Task: estimate the HSE result for In2SnTeO8 (Cmmm, No. 65) (2 GPa).
Answer: calculated direct gap Eg,dir 2.656 eV

Q: What does r²SCAN give for FrScTe2 (P63/mmc, No. 194)?
A: The calculated direct gap Eg,dir is 1.569 eV.

Task: estimate the HSE result for Al3P2As (Pmm2, No. 25).
Answer: calculated direct gap Eg,dir 2.141 eV

Task: estimate the HSE result for ordered W0.75Mo0.25Se2 (P-6m2, No. 187).
Answer: calculated direct gap Eg,dir 1.646 eV

Q: What does vdW-DF3-opt1 give for GaAl4As4Sb (Imm2) (on the lattice of InAl4As4Sb)?
A: The calculated direct gap Eg,dir is 0.757 eV.

Task: estimate the GGA-PBEsol result for ordered AlP0.8As0.2 (I-4m2, No. 119) (4 GPa).
Answer: calculated direct gap Eg,dir 1.421 eV

Q: What does WC give for K2TeI4 (I4/mmm, No. 139)?
A: The calculated direct gap Eg,dir is 1.459 eV.

Task: estimate the r²SCAN0 result for K4Na2AsBi (P-6m2).
Answer: calculated direct gap Eg,dir 1.270 eV

Q: What does HSE06+D3(BJ) give for ordered InSe2.5S0.5 (P1, No. 1) (+1% uniaxial strain parallel to [001])?
A: The calculated direct gap Eg,dir is 1.476 eV, the E(ε) − E(0) is 0.270 meV/atom and the σ_uniaxial (tensile > 0) is 0.315 GPa.

Task: estimate the mBJ+SOC result for GaAlPAs (R3m, No. 160).
Answer: calculated direct gap Eg,dir 2.081 eV

Task: estimate the HISS result for BiSb3S4Te2 (Cm, No. 8).
Answer: calculated direct gap Eg,dir 1.062 eV

Q: What does DD-r²SCANH give for trirutile ZnTa2O6 (+3% uniaxial strain parallel to [001])?
A: The calculated direct gap Eg,dir is 4.937 eV.
Experiment gives unstrained ZnTa2O6 (Pbcn) a band gap of 4.36 eV.

Task: estimate the r²SCANh result for ordered Mg0.2Cd0.8Te (I-4m2, No. 119) (-3% biaxial strain in (001), no Poisson relaxation).
Answer: calculated direct gap Eg,dir 2.153 eV, E(ε) − E(0) 18.31 meV/atom and average in-plane stress (tensile positive) -3.001 GPa

Task: estimate the PBE0 result for Hg4ZnSSe4 (R3m) (on the lattice of Cd4ZnSSe4).
Answer: calculated direct gap Eg,dir 0.757 eV

Q: What does GW (G0W0@HSE06) give for C4Te6 (P21/c, No. 14)?
A: The calculated direct gap Eg,dir is 1.215 eV.

Task: estimate the rev-vdW-DF2 result for BSe (P-3m1).
Answer: calculated direct gap Eg,dir 2.994 eV

Q: What does r²SCAN+D3(BJ)-ATM give for Na2In2Se3Te (C2, No. 5)?
A: The calculated direct gap Eg,dir is 1.913 eV.

Task: estimate the HSE result for monoclinic Ga2O3 ([100] axis strained by -2.4%, remaining dimensions unchanged).
Answer: calculated direct gap Eg,dir 4.320 eV
When unstrained Ga2O3 (β, C2/m) is measured, the smallest direct gap is 4.9 eV (ARPES).

Task: estimate the AM05 result for Sn2Ge3S2Te3 (Cm, No. 8).
Answer: calculated direct gap Eg,dir 0.486 eV

Q: What does r²SCANh give for KNaCu2Se2 (P-3m1) (-3% biaxial strain in the (0001) plane, other dimensions held)?
A: The calculated direct gap Eg,dir is 1.310 eV.

Task: estimate the PBEsol0 result for InBNP (P3m1, No. 156).
Answer: calculated direct gap Eg,dir 1.422 eV

Q: What does B3LYP+SOC give for Mg4N2BrI (R-3m, No. 166)?
A: The calculated direct gap Eg,dir is 1.202 eV.

Q: What does rev-vdW-DF2 give for TiSn3S6Se2 (C2/m) (on the lattice of HfSn3S6Se2) (remark: doubtful: the gap is so narrow that the bands may be crossed or inverted)?
A: The calculated direct gap Eg,dir is 0.071 eV.

Task: estimate the GGA-PBEsol result for NaLi2AsBr6 (R-3, No. 148).
Answer: calculated direct gap Eg,dir 3.183 eV